Ir(CH₃C(O)CHC(CH₂)O) adsorbate on the Ir(100) slab by rev-vdW-DF2 → shortest bond from adsorbate Ir to surface Ir 2.54 Å, shortest bond from adsorbate C to surface Ir 2.14 Å, shortest bond from adsorbate O to surface Ir 2.16 Å, longest C-C bond length within the adsorbate 1.50 Å, longest C-O bond length within the adsorbate 1.34 Å, Ir-O bond length within the adsorbate 2.06 Å